First-principles data

Ti3C2Si in P63/mmc
functional: MS1
density of states within about 0.4 eV of the Fermi energy: 0.297 states/eV per atom

CoMn4Ni4Pt in #83
functional: r2SCAN meta-GGA
remark: not the ground state; doubtful: the run may have ended in a false, metastable or unconverged electronic or spin state
density of states within about 0.2 eV of the Fermi energy: 0.657 states/eV per atom
spin polarization ratio near the Fermi energy: -35.53 %
maximum site-projected spin moment: 3.610 μ_B